Computed values

Ag2In2SeS3 [C2] by r2SCAN+rVV10 → r2SCAN Boltzmann-transport lattice thermal conductivity κ_l along the best-conducting direction at room temperature 0.63 W m-1 K-1
VNi5 [C2/m] by DFT-r2SCAN (remark: the magnetic order is undecided) → net spin moment 0.09 Bohr magnetons per atom
InNb3N4 [Pm-3m], wavelength: 633, thickness: 10 by PBEsol, from the optical spectrum → Drude plasma frequency 7.34 eV
Y3AlN2 [P63/mmc] by DFT-r2SCAN → calculated density 4.84 g cm⁻³, ΔE vs. competing phases 121 meV/atom, cohesive energy E_c 5.61 eV atom⁻¹, DOS at the Fermi level 0.34 per eV per atom